rev-vdW-DF2//r2SCAN+rVV10 gives MoO2Cl2 adsorbed on a full inhibitor layer of CF3COOH (bound by CF3COOH + OH* → C2O2F3* + H2O; 3.4 per nm²), less one molecule per cell, on amorphous SiO2 with 4.1 OH per nm² (1.45 nm² cell) (remark: not checked against measurements; one patch of a glass that a learned potential made; the slab has a lower form) a ΔE_ads for the molecularly adsorbed state (negative = stable) of -0.56 eV.